Simulation summary

We ran GFN1-xTB (tight binding) on rhodium substituting for niobium (Rh_Nb) in 2H-niobium disulfide (1 in every 8 substituted) (remark: doubtful: it relaxed to a cell whose proportions differ from the given one's by over 8%) and found that its density of states within about 0.4 eV of the Fermi level is 0.708 states/eV per atom.